DFT results

rev-vdW-DF2 gives the reaction MoH2Cp2* → MoHCp2* + H* on Mo(110) precovered with 6.8 O per nm² (supercell area of 1.75 nm²) a magnitude of the transition state's imaginary frequency (rigid slab) of 318 cm-1, a net Bader charge on the adsorbate in the transition state of -1.33 e and a zero-point correction to the forward barrier of -0.06 eV.